Relaxed structures from a DFT study of the etch step (*N)SiF3 + Cl2(g) → *NCl + SiClF3(g) (Cl2 breaking the last Si-N back bond; once the site has reacted with 2 HF; the site also has a dative bond) on β-Si3N4(0001) with 6.0 NH2 and 6.0 NH per nm²

They can include metastable forms, forms that only their symmetry keeps from distorting, and reference structures, such as a clean host or a free molecule. Many lattices were held, and may come from another functional. Learned potentials proposed many of the starting structures, and made any amorphous part.

A slab (1 Cl, 45 H, 68 N and 44 Si atoms), relaxed in r2SCAN+rVV10 with the first 60 atoms held:
158
Lattice="13.1581 0 0 -6.5791 11.3953 0 0 0 25" pbc="T T F"
H 10.91 0.98 6
H 6.86 1.36 6
H 1.97 1.46 6
H 4.33 4.77 6
H 0.28 5.16 6
H 8.55 5.26 6
H -2.25 8.57 6
H 6.86 8.96 6
H 1.97 9.06 6
H 4.55 1.87 6.36
H -0.66 2.73 6.36
H 9.27 3 6.36
H -2.03 5.66 6.36
H 5.92 6.52 6.36
H 2.69 6.8 6.36
H 4.55 9.46 6.36
H -0.66 10.32 6.36
H -3.89 10.6 6.36
N 8.77 0 7.2
Si 10.49 0.21 7.2
Si 7.73 1.38 7.2
Si 1.52 2.21 7.2
N -0.2 2.39 7.2
N 4.61 2.43 7.2
N 8.75 2.78 7.2
N 2.19 3.8 7.2
Si 3.91 4.01 7.2
Si 1.15 5.18 7.2
Si 8.1 6.01 7.2
N -1.97 6.22 7.2
N 6.38 6.19 7.2
N 2.17 6.58 7.2
N 8.768 7.6 7.2
Si -2.67 7.81 7.2
Si 7.73 8.98 7.2
Si 1.52 9.8 7.2
N -0.2 9.99 7.2
N 4.61 10.02 7.2
N -4.41 10.38 7.2
N 4.39 0 8.65
N 10.98 1.02 8.65
N 1.97 1.37 8.65
N 6.78 1.41 8.65
Si 5.06 1.59 8.65
Si -1.15 2.42 8.65
Si 9.25 3.59 8.65
N -2.19 3.8 8.65
N 4.41 4.82 8.65
N 0.2 5.2 8.65
N 8.55 5.17 8.65
Si -1.52 5.39 8.65
Si 5.43 6.22 8.65
Si 2.67 7.38 8.65
N 4.39 7.6 8.65
N -2.17 8.62 8.65
N 1.97 8.97 8.65
N 6.78 9 8.65
Si 5.06 9.19 8.65
Si -1.15 10.02 8.65
Si -3.91 11.18 8.65
N 8.769 0 10.125
Si 10.489 0.2 10.101
Si 7.741 1.393 10.1
Si 1.499 2.213 10.095
N -0.225 2.395 10.099
N 4.634 2.42 10.096
N 8.759 2.797 10.097
Si 3.919 3.997 10.11
Si 1.157 5.186 10.113
Si 8.09 6.004 10.103
N -1.948 6.215 10.099
N 6.364 6.189 10.093
N 2.18 6.587 10.094
N -4.382 7.592 10.131
Si -2.661 7.798 10.104
Si 7.74 8.982 10.103
Si 1.507 9.807 10.1
N -0.216 9.984 10.095
N 4.62 10.013 10.094
N -4.388 10.373 10.095
N 2.198 3.803 10.165
N 2.024 1.347 11.457
Si 5.083 1.573 11.545
Si 2.677 7.408 11.542
N 10.972 1.003 11.552
N 6.799 1.414 11.553
Si -1.174 2.404 11.567
Si 9.247 3.603 11.561
N 4.42 4.807 11.571
N 0.225 5.207 11.584
N 8.538 5.18 11.558
Si -1.504 5.384 11.563
Si 5.427 6.225 11.553
N 4.393 7.607 11.641
N -2.167 8.601 11.557
N 1.955 8.971 11.551
N 6.804 9.027 11.561
Si 5.084 9.198 11.558
Si -1.15 9.995 11.561
Si -3.891 11.18 11.554
N -2.192 3.803 11.653
N -2.172 11.381 11.663
H 2.274 1.989 12.205
N 4.563 2.445 12.922
N 8.748 2.726 12.941
N 6.438 6.248 12.923
N -2.03 6.256 12.937
N 2.198 6.513 12.918
N -0.15 9.99 12.945
N 4.569 10.062 12.939
Si 10.468 0.234 13.026
Si 7.724 1.358 13.016
N -0.274 2.343 12.993
Si 8.127 6.033 13.012
Si -2.68 7.838 13.024
Si 7.727 8.994 13.033
Si 1.544 9.796 13.018
N -4.422 10.374 12.966
H 0.52 1.732 13.085
Si 4.017 4.053 13.066
Si 1.126 5.196 13.064
N -4.383 7.624 13.183
N 2.183 11.385 13.17
N 2.286 3.906 13.372
H 9.508 2.658 13.622
H -0.291 3.113 13.648
H -2.479 5.625 13.604
H 2.947 6.496 13.61
H 6.092 6.918 13.611
H 4.181 9.424 13.634
H -0.498 10.661 13.63
H 4.278 1.819 13.667
H -3.703 10.368 13.687
N 6.725 1.297 14.431
N 0.111 5.145 14.438
N 8.681 5.195 14.418
N -2.229 8.726 14.435
N 6.717 8.897 14.434
N 2.11 8.96 14.422
N 10.828 1.116 14.465
H 8.404 4.23 14.535
N 4.537 4.908 14.465
H -0.64 5.818 14.493
H 11.771 1.45 14.599
H 6.137 2.1 14.614
H 5.521 5.104 14.582
H 1.776 8.019 14.578
H -1.246 8.905 14.584
H 6.083 9.671 14.583
Cl 2.097 2.892 14.789
H 10.419 0.738 15.309
H 7.236 1.039 15.266
H 4.102 4.613 15.33
H 0.519 4.922 15.333
H 8.621 5.715 15.283
H -2.686 8.418 15.283
H 7.224 8.684 15.284
H 2.079 9.504 15.275
